Calculated properties

orthorhombic CdCsF6Y (Imma, No. 74) by HSE => theoretical smallest direct gap 6.47 eV, theoretical fundamental gap including spin–orbit effects 6.36 eV
Tl2CaCdF6 (P4/mmm) by r²SCAN => electron eff. mass (ab plane) 0.76 m₀, m_e* along c 0.34 m₀
tetragonal CuHf5Zn4 (P4/mmm, No. 123) by r²SCAN => V/N 17 Å³ per atom
CaAu2Zn3 (P6/mmm) by r²SCAN => V/N 19 Å³ per atom
orthorhombic AgCuSr2 (Amm2, No. 38) by r²SCAN (remark: metallic, and in good metals electrons carry most of the heat) => K/G 1.96, longitudinal wave speed c_L 3.23 km s⁻¹, sound velocity v_T (shear mode) 1.78 km s⁻¹, average speed of sound 1.98 km s⁻¹, Θ_D 190 K, minimum lattice thermal conductivity 0.39 W/m·K
orthorhombic AlCs2RbSb2 (Ibam, No. 72) by r2SCAN+rVV10 => K/G 1.85, longitudinal wave speed c_L 2.44 km s⁻¹, sound velocity v_T (shear mode) 1.37 km s⁻¹, average speed of sound 1.52 km s⁻¹, Θ_D 131 K, minimum lattice thermal conductivity 0.24 W/m·K
YPt4Ag (F-43m) by r²SCAN => closest Pt–Pt contact distance 2.65 Å, nearest-neighbour Pt–Ag distance 3.12 Å, nearest-neighbour Y–Pt distance 3.12 Å
epsilon-InNi by r²SCAN => V/N 17 Å³ per atom